{"compound": "Cu", "space_group": "Fm-3m", "system": "Br–vacancy complex, Br at a site neighboring 12 Cu", "method": "r2SCAN+rVV10 on rescaled r2SCAN geometries", "remark": "not checked against measurements; the small cell strains the interstitial, raising its energy", "binding energy Eb between the vacancy and the Br interstitial (zero-point vibrations omitted, positive if binding is favourable) [eV]": 4.73, "trapping energy of interstitial bromine at the vacancy (positive if trapping is favourable, including r2SCAN zero-point energy) [eV]": 4.75}